Computed values

r2SCAN+rVV10 predicts that the 119Sn Mössbauer spectrum of Cs4SnCl6 (R-3c) has a Sn isomer shift relative to CaSnO3 or SnO2 of 4.34 mm/s, a Sn Mössbauer ΔE_Q of 0.04 mm/s, an electric field gradient (EFG) V_zz at tin nuclei of -0.44 ×10²¹ V/m² and a η_Q(Sn) of 0.00.
r2SCAN predicts that Sn-119 Mossbauer data on hexagonal La5Al5Sn (P-6m2) has a Sn isomer shift relative to CaSnO3 or SnO2 of 1.94 mm/s, a Sn Mössbauer ΔE_Q of -0.26 mm/s, an electric field gradient (EFG) V_zz at tin nuclei of 3.11 ×10²¹ V/m² and a η_Q(Sn) of 0.00.
r2SCAN gives Sn-119 Mossbauer data on rhombohedral Pd12Pt6Sn (R-3) a Sn isomer shift relative to CaSnO3 or SnO2 of 1.40 mm/s.
r2SCAN gives Sn-119 Mossbauer data on orthorhombic V6Mo5Sn (Immm) a Sn isomer shift relative to CaSnO3 or SnO2 of 1.37 mm/s, a Sn Mössbauer ΔE_Q of -0.24 mm/s, an electric field gradient (EFG) V_zz at tin nuclei of 2.92 ×10²¹ V/m² and a η_Q(Sn) of 0.15.
r2SCAN+rVV10 predicts that Sn-119 Mossbauer data on orthorhombic La5SnBi2 (Pbam) has a Sn isomer shift relative to CaSnO3 or SnO2 of 2.05 mm/s, a Sn Mössbauer ΔE_Q of -0.93 mm/s, an electric field gradient (EFG) V_zz at tin nuclei of 10.9 ×10²¹ V/m² and a η_Q(Sn) of 0.44.
r2SCAN gives the 119Sn Mössbauer spectrum of Au5In4Sn (I4/m) a Sn isomer shift relative to CaSnO3 or SnO2 of 2.35 mm/s.
r2SCAN gives Sn-119 Mossbauer data on cubic BaAg4Sn (F-43m) a Sn isomer shift relative to CaSnO3 or SnO2 of 2.28 mm/s and a Sn Mössbauer ΔE_Q of 0.00 mm/s.
r2SCAN gives Sn-119 Mossbauer data on orthorhombic La2Zn3Sn (Fmmm) a Sn isomer shift relative to CaSnO3 or SnO2 of 1.79 mm/s, a Sn Mössbauer ΔE_Q of 0.28 mm/s, an electric field gradient (EFG) V_zz at tin nuclei of -3.32 ×10²¹ V/m² and a η_Q(Sn) of 0.25.
r2SCAN predicts that Sn-119 Mossbauer data on cubic Ca3Ru4Sn4 (I-43m) has a Sn isomer shift relative to CaSnO3 or SnO2 of 1.77 mm/s, a Sn Mössbauer ΔE_Q of 1.66 mm/s, an electric field gradient (EFG) V_zz at tin nuclei of -20.1 ×10²¹ V/m² and a η_Q(Sn) of 0.00.
r2SCAN gives the 119Sn Mössbauer spectrum of Fe4Co2SnSi (P-4m2) a Sn isomer shift relative to CaSnO3 or SnO2 of 1.24 mm/s, a Sn Mössbauer ΔE_Q of 0.02 mm/s, an electric field gradient (EFG) V_zz at tin nuclei of -0.27 ×10²¹ V/m² and a η_Q(Sn) of 0.00.
r2SCAN predicts that Sn-119 Mossbauer data on tetragonal Sc5Co4Sn (P4/mmm) has a Sn isomer shift relative to CaSnO3 or SnO2 of 1.88 mm/s, a Sn Mössbauer ΔE_Q of 0.96 mm/s, an electric field gradient (EFG) V_zz at tin nuclei of -11.6 ×10²¹ V/m² and a η_Q(Sn) of 0.00.
r2SCAN gives Sn-119 Mossbauer data on orthorhombic CdFeSnO4 (Imma) a Sn isomer shift relative to CaSnO3 or SnO2 of 0.38 mm/s, a Sn Mössbauer ΔE_Q of 0.78 mm/s, an electric field gradient (EFG) V_zz at tin nuclei of 8.21 ×10²¹ V/m² and a η_Q(Sn) of 0.98.
r2SCAN+rVV10 gives the 119Sn Mössbauer spectrum of InSnCl3 (R-3) a Sn isomer shift relative to CaSnO3 or SnO2 of 3.73 mm/s, a Sn Mössbauer ΔE_Q of 1.21 mm/s, an electric field gradient (EFG) V_zz at tin nuclei of -14.6 ×10²¹ V/m² and a η_Q(Sn) of 0.00.
r2SCAN gives Sn-119 Mossbauer data on monoclinic CaAu3AlSn (C2/c) a Sn isomer shift relative to CaSnO3 or SnO2 of 2.28 mm/s, a Sn Mössbauer ΔE_Q of -1.67 mm/s, an electric field gradient (EFG) V_zz at tin nuclei of 19.9 ×10²¹ V/m² and a η_Q(Sn) of 0.23.
r2SCAN predicts that Sn-119 Mossbauer data on hexagonal SrCaSn (P63/mmc) has a Sn isomer shift relative to CaSnO3 or SnO2 of 1.80 mm/s, a Sn Mössbauer ΔE_Q of -0.67 mm/s, an electric field gradient (EFG) V_zz at tin nuclei of 8.07 ×10²¹ V/m² and a η_Q(Sn) of 0.00.
r2SCAN predicts that Sn-119 Mossbauer data on monoclinic Au6In2Sn (C2/m) has a Sn isomer shift relative to CaSnO3 or SnO2 of 2.25 mm/s, a Sn Mössbauer ΔE_Q of -1.58 mm/s, an electric field gradient (EFG) V_zz at tin nuclei of 18.1 ×10²¹ V/m² and a η_Q(Sn) of 0.58.